{"formula": "clean TiN(100) slab versus an a-Si₃N₄ slab with mixed termination (4.3 NH₂ + 4.3 NH per nm²)", "case": "initial uptake of (1-ethyl-1,4-cyclohexadiene)(ethylbenzene)ruthenium after the inhibitor 3-hexyne (100 Pa; a full layer wherever it stays), precursor partial pressure 10 Pa", "xc": "transition-state theory on r²SCAN+rVV10 (no better than guessing on published processes)", "remark": "this method missed its lab check on sticking probabilities; first steps on ideal surfaces, not a film's selectivity; one patch of a glass that a learned potential made; the limits are for a further step that takes 1 s or no time; the slab has a lower form; this approach missed its lab check on selectivity; uptake on Si3N4 is rough; uptake on TiN(100) may be too low", "lower limit of the base-10 logarithm of the rate of uptake on TiN(100) relative to that on Si₃N₄ at 150 °C": -28.0, "upper limit of the common logarithm of the ratio of the uptake rate on the (100) surface of TiN to that on Si₃N₄ at 150 °C": -25.8}